Simulation summary

With r2SCAN meta-GGA, we obtain for AuGe in Cmmm a volume per atom of 20.4 Å3/atom.